DFT results

Within r²SCAN+U, Cs2CoFe2O6 (I-42d) is found to have a maximum on-site magnetic moment of 3.58 μB, a magnetisation μ$_{0M}$ of 0.00 T and a ferromagnetic stabilization energy relative to the lowest competing magnetic order of -526 meV per magnetic atom.
H4 Lu1 Y2 (P$\bar{3}$m1) was studied in r2SCAN, where its maximum on-site magnetic moment equals 0.12 μB, its magnetisation μ$_{0M}$ equals 0.14 T, its spin polarization ratio at the Fermi energy (absolute value) equals 45 % and its ferromagnetic stabilization energy relative to the lowest competing magnetic order equals 70 meV per magnetic atom.
Within optB86b-vdW, Ac1 Cl2 F1 (P6$_{3}$/mmc) is found to have a cell volume per atom of 26 Å³ per atom.
C1 Mn2 Nd1 Si1 (Cmcm) was studied in PBE (remark: 4f moments left out), where its maximum on-site magnetic moment equals 1.29 μB, its magnetisation μ$_{0M}$ equals 0.45 T, its spin polarization ratio at the Fermi energy (absolute value) equals 3 % and its ferromagnetic stabilization energy relative to the lowest competing magnetic order equals 14 meV per magnetic atom.
Within r²SCAN linear response, F15 Ni2 Pd3 Rb5 (P4/mmm) is found to have a magnon bandwidth from linear-response theory of 383 meV, a linear-response Curie–Weiss temperature Θ$_{CW}$ of -687 K, a spin-wave velocity v$_{sw}$ from linear-response theory of 75.0 km/s and a mean-field T_N from linear-response exchange constants of 1030 K.
potassium vanadium trifluoride (R$\bar{3}$m) (transition: Néel) was studied in r²SCAN+U linear response, where its mean-field T_N from linear-response exchange constants equals 432 K and its linear-response Curie–Weiss temperature Θ$_{CW}$ equals -398 K. In the lab, KVF3 (cubic perovskite, Pm-3m) shows a Curie-Weiss temperature of -220 K (magnetic susceptibility).
Within r²SCAN+U, Cl4 Fe1 Na3 O1 (P2$_{1}$/m) is found to have a calculated density of 2.33 g/cm^3 and an energy above the convex hull of competing phases of 78 meV/atom.
Within r2SCAN, Ca2 Co2 Ga1 Si3 (Amm2) is found to have a net spin moment of 0.0 μB per atom.
PtGa2MoO6 (Cmmm) (double counting: following, kelvin: 600) was studied in PBEsol+DMFT at 600 K, paramagnetic, where its gap in the paramagnetic DMFT spectral function equals 0.0 eV, its effective mass enhancement from dynamical mean-field theory equals 5.1, its DMFT-calculated electronic heat capacity coefficient per f.u. equals 23.1 mJ/(mol K²), its largest screened local moment along one axis from paramagnetic DMFT equals 1.4 μB and its largest DMFT instantaneous local moment m$_{inst}$ along the spin quantisation axis equals 1.93 μB.
AgO (R-3) was studied in r2SCAN, where its calculated density equals 7.88 g/cm^3, its energy above the convex hull of competing phases equals 34 meV/atom, its energy of cohesion equals 2.98 eV atom⁻¹ and its density of states at the Fermi energy equals 0.57 per eV per atom. Experimentally, AgO (P21/c) has a density of 7.483 g/cm³ (298 K).
ScMnCo4 (F-43m) was studied in r2SCAN, where its calculated density equals 7.15 g/cm^3, its energy of cohesion equals 4.60 eV atom⁻¹ and its density of states at the Fermi energy equals 1.045 per eV per atom.
double perovskite Ca$_{2}$MnReO$_{6}$ was studied in r2SCAN, where its bulk modulus K equals 130 GPa.